Computed values

Calculations on Rb2LiVS4 (Fddd) with r2SCAN+rVV10 yield an average vibrational frequency of the rubidium atoms of 68 1/cm, an average vibrational frequency of the lithium atoms of 365 1/cm, an average vibrational frequency of the vanadium atoms of 320 1/cm and an average vibrational frequency of the sulfur atoms of 217 1/cm.
Calculations on holes in the valence band of r-BS with r2SCAN + SOC yield a Seebeck coefficient α for a doping density of 1e+18/cm³ at 900 K of 616 μV K⁻¹, a Seebeck coefficient α for a doping density of 1e+19/cm³ at 900 K of 418 μV K⁻¹, a Seebeck coefficient α for a doping density of 1e+20/cm³ at 900 K of 226 μV K⁻¹ and a Seebeck coefficient α for a doping density of 1e+21/cm³ at 900 K of 73 μV K⁻¹.
With r2SCAN+rVV10, we obtain for rhombohedral Bi6WO12 (R-3) a mean linear expansion coefficient α at 100 K of 6.9 ×10⁻⁶ K⁻¹, a mean linear expansion coefficient α at 200 K of 8.1 ×10⁻⁶ K⁻¹, a mean linear expansion coefficient α at 300 K of 8.5 ×10⁻⁶ K⁻¹, a mean linear expansion coefficient α at 400 K of 8.7 ×10⁻⁶ K⁻¹, a mean linear expansion coefficient α at 500 K of 8.8 ×10⁻⁶ K⁻¹ and a mean linear expansion coefficient α at 700 K of 8.9 ×10⁻⁶ K⁻¹.
With DFT (r2SCAN), we obtain for half-Heusler HfNiSn (F-43m) an ω_LO,max of 254 1/cm.
Calculations on LaVO4 (P4/nbm) with DFT (r2SCAN) yield a hole Fröhlich mass of 3.7 m_0 and an electron Fröhlich mass of 1.3 m_0.
Calculations on rhombohedral CaBiO3 (R3) (at 600 K) with DFT (r2SCAN) yield an a-axis lattice thermal conductivity of 2.2 W/mK, a phonon thermal conductivity along b of 2.2 W/mK and a c-axis phonon thermal conductivity k_ph of 1.9 W/mK.
Calculations on ullmannite-type BiIrS with DFT (r2SCAN) yield a maximum longitudinal piezoelectric coefficient e_33* of 0.05 C m⁻², a largest longitudinal piezoelectric modulus d of 0.4 pC/N, a maximum piezoelectric strain constant in shear of 0.6 pC/N, an absolute value of the hydrostatic piezoelectric modulus d_h of 0.0 pC/N, a maximum longitudinal piezoelectric voltage coefficient of 1.6 mV m/N and a square of the maximum thickness-mode electromechanical coupling factor of 0.0 %.
With r2SCAN+U, we obtain for rhombohedral Co2InSnO6 (R3) a r.m.s. amplitude of thermal vibration of Co along the c-axis at T = 298 K of 0.068 Å, a root-mean-square displacement of cobalt perpendicular to the c axis at 298 K of 0.059 Å, a r.m.s. amplitude of thermal vibration of In along the c-axis at T = 298 K of 0.065 Å, a root-mean-square displacement of indium perpendicular to the c axis at 298 K of 0.061 Å, a r.m.s. amplitude of thermal vibration of Sn along the c-axis at T = 298 K of 0.061 Å and a root-mean-square displacement of tin perpendicular to the c axis at 298 K of 0.054 Å.
Calculations on n-type conduction in trigonal Sn3As2S6 (P-3) with r2SCAN + SOC (remark: The undoped crystal's own electrons and holes change the coefficient by 10 μV/K or more up to 10¹⁹ per cm³ at 600 K and up to 10¹⁹ at 900 K, and the second set's often at heavier doping and lower temperature too. Those values, of which some even have their sign reversed, hang on the gap, and on giving electrons and holes the same relaxation time. r2SCAN usually makes a gap too narrow. HSE06 gives these bands a gap of 0.76 eV) yield a Seebeck coefficient α for a doping density of 1e+18/cm³ at 900 K of 51 μV K⁻¹, a Seebeck coefficient α for a doping density of 1e+19/cm³ at 900 K of -206 μV K⁻¹, a Seebeck coefficient α for a doping density of 1e+20/cm³ at 900 K of -367 μV K⁻¹ and a Seebeck coefficient α for a doping density of 1e+21/cm³ at 900 K of -181 μV K⁻¹.
Calculations on Mg3B7O13F (R3c) with DFT (r2SCAN) yield a Raman shift of the strongest line of 204 1/cm, an area percentage of the strongest Raman peak of 12, a Raman scattering efficiency of the most intense mode of 3.3 ×10⁻⁹ per cm per sr, a Raman efficiency (total) of 27 ×10⁻⁹ per cm per sr and an average high-frequency dielectric constant ε_∞ of 2.57.
Calculations on tetragonal LaAcO2Te (I4mm) (at 300 K) with DFT (r2SCAN) yield a frequency at which the normalised accumulated lattice thermal conductivity reaches 50% of 58 1/cm and a frequency at which the normalised accumulated lattice thermal conductivity reaches 90% of 305 1/cm.
With r2SCAN+rVV10 and r2SCAN, we obtain for trigonal Mg2Ga2S5 (P-3m1) an electron–LO-phonon coupling constant α_e of 0.775, an E_b (electron polaron) of 34 meV, a polaron mass for electrons of 0.28 m_0 and an average energy of the polar longitudinal-optic modes of 43 meV.
Calculations on andalusite (Al2SiO5) (at 600 K) with DFT (r2SCAN) yield an a-axis lattice thermal conductivity of 4.1 W/mK, a phonon thermal conductivity along b of 6.4 W/mK and a c-axis phonon thermal conductivity k_ph of 7.4 W/mK.
With r2SCAN + SOC, we obtain for tetragonal CdIn2Se4 (I-42m) an intrinsic σ/τ at 600 K of 5.5e-05 ×10¹⁸ per Ω m s and an intrinsic σ/τ at 900 K of 0.0045 ×10¹⁸ per Ω m s.
With DFT (r2SCAN), we obtain for orthorhombic Ba4GaTaO8 (Cmmm) a volume per atom of 16 A^3/atom.
Calculations on BaW2O6 (C2/m) (at 600 K) with r2SCAN+U yield a κ_ph of 1.9 W/mK, a phonon thermal conductivity of the isotopically pure crystal of 1.9 W/mK, a lattice thermal conductivity κ_L for 100 nm grains of 1.7 W/mK, a thermal diffusivity of the lattice of 0.78 mm²/s, a heat capacity at constant volume (C_v) of 2.45 MJ/(m³ K) and a heat-capacity-weighted anharmonic phonon linewidth as a percentage of frequency of 5.3.
With r2SCAN+rVV10, we obtain for monoclinic GaSe (C2/m) a mean on-site interatomic force constant (IFC) for Ga of 152 N/m and a mean on-site interatomic force constant (IFC) for Se of 127 N/m.
With r2SCAN and HSE06, we obtain for tetragonal RuOF (P42/m) an electronic contribution to the dielectric constant of 6.37, an ionic part of the relative permittivity of 3.24, a refr. index of 2.52, a birefringence Δn of 0.583, a reflectance in the transparent region below the gap of 0.187 and an electronic part of the polarisability (α_el) of 5.30 Å³ per formula unit.
With PBEsol + SOC, we obtain for Y2Ni2Sn (Immm) a critical temperature for superconductivity with Coulomb parameter μ* = 0.10 of 0.41 K and a critical temperature for superconductivity with Coulomb parameter μ* = 0.16 of 0.00 K.
With DFT (r2SCAN), we obtain for monoclinic SrGeRuO5 (C2/c) (at 300 K) a median mean free path of heat-carrying phonons of 25 nm, a κ-weighted median phonon speed of 2.9 km s⁻¹ and a median lifetime of heat-carrying phonons of 6.8 ps.
With r2SCAN+rVV10 and r2SCAN, we obtain for monoclinic KPrSiSe4 (P21) (remark: signs depend on the cell's orientation) a piezoelectric strain coefficient d34 of -3.8 pC/N and a piezoelectric strain coefficient d36 of 2.5 pC/N.
With DFT (r2SCAN), we obtain for CdSnP2 chalcopyrite a rate of change of band-gap energy with temperature at 300 K of -0.30 meV/K, a ΔE_g(ZPR) of -62 meV, a band-gap renormalisation ΔE_g at T = 300 K of -120 meV, a change in band gap from 0 to 300 K of -58 meV and an average high-frequency dielectric constant ε_∞ of 10.60. In the lab, it shows an electronic permittivity of 10 (chalcopyrite, 300 K, unpolarized, infrared).
With r2SCAN + SOC, we obtain for tetragonal Cu2MoS4 (P-42m) (remark: The undoped crystal's own electrons and holes change the coefficient by 10 μV/K or more up to 10¹⁸ per cm³ at 900 K, and the second set's often at heavier doping and lower temperature too. Those values hang on the gap, and on giving electrons and holes the same relaxation time. r2SCAN usually makes a gap too narrow. HSE06 gives these bands a gap of 1.82 eV) an intrinsic charge-carrier density (n_i, 600 K) of 3.6e+15 cm^-3 and an intrinsic charge-carrier density (n_i, 900 K) of 3.5e+17 cm^-3.
With r2SCAN+rVV10 and r2SCAN, we obtain for Hf2Se3S3 (Pm) (remark: signs depend on the cell's orientation) an e31 component of the piezoelectric stress tensor of 0.02 C m⁻², an e32 component of the piezoelectric stress tensor of 0.02 C m⁻², an e33 component of the piezoelectric stress tensor of 0.04 C m⁻² and an e35 component of the piezoelectric stress tensor of 0.00 C m⁻².
Calculations on SnGeSe2 (Pmn21) with r2SCAN+rVV10 yield a maximum phonon frequency of 231 1/cm, a highest LO phonon frequency at Γ of 231 1/cm, an average phonon wavenumber of 119 1/cm, a Debye temperature from the first moment of the phonon density of states of 229 K, a largest gap in the vibrational density of states (VDOS) of 12 1/cm and a ZPE of 22.2 meV per atom.
With hybrid DFT (HSE06), we obtain for rhombohedral FeC4O4·2H2O (R-3) an electronic contribution to the dielectric constant of 2.58, a refr. index of 1.61, a birefringence Δn of 0.008, a reflectance in the transparent region below the gap of 0.054 and an electronic part of the polarisability (α_el) of 15.0 Å³ per formula unit.
Calculations on rhombohedral GeSb2Se4 (R3m) with r2SCAN+rVV10 yield an average vibrational frequency of the germanium atoms of 122 1/cm, an average vibrational frequency of the antimony atoms of 94 1/cm and an average vibrational frequency of the selenium atoms of 116 1/cm.
With DFT (r2SCAN), we obtain for double perovskite La2MgZrO6 an average vibrational frequency of the lanthanum atoms of 129 1/cm, an average vibrational frequency of the magnesium atoms of 323 1/cm, an average vibrational frequency of the zirconium atoms of 238 1/cm and an average vibrational frequency of the oxygen atoms of 383 1/cm.
With DFT (r2SCAN), we obtain for tetragonal Ta (P-421m) (at 600 K) a 3rd-order/2nd-order force ratio in percent for thermal displacements with classical statistics of 13, a percent of heat-carrying phonon scattering due to four-phonon processes of 6 and a wave-like tunneling share of κ_L in percent of 8.
Calculations on holes in the valence band of orthorhombic Si2Se (Cmcm) with HSE06 + SOC yield a Seebeck coefficient α for a doping density of 1e+18/cm³ at 600 K of 396 μV K⁻¹, a Seebeck coefficient α for a doping density of 1e+19/cm³ at 600 K of 301 μV K⁻¹ and a Seebeck coefficient α for a doping density of 1e+20/cm³ at 600 K of 128 μV K⁻¹.
Calculations on monoclinic ZrVSi2O7 (C2) with r2SCAN+U and HSE06 yield a position of the strongest infrared absorption band of 896 1/cm, an integrated molar absorption coefficient of the strongest IR band of 2221 km/mol, a total integrated IR intensity of 10182 km/mol and an ω_LO,max of 1248 1/cm.
Calculations on hexagonal MgB2 (at 600 K) with DFT (r2SCAN) (remark: metallic, and in good metals electrons carry most of the heat; by r2SCAN, their part is 110 W/(m K) at 300 K; the lattice part leaves out scattering by electrons, so may be too high) yield a κ_ph of 26 W/mK, a phonon thermal conductivity of the isotopically pure crystal of 30 W/mK, a lattice thermal conductivity κ_L for 100 nm grains of 21 W/mK, a thermal diffusivity of the lattice of 6.9 mm²/s, a heat capacity at constant volume (C_v) of 3.83 MJ/(m³ K) and a heat-capacity-weighted anharmonic phonon linewidth as a percentage of frequency of 1.4.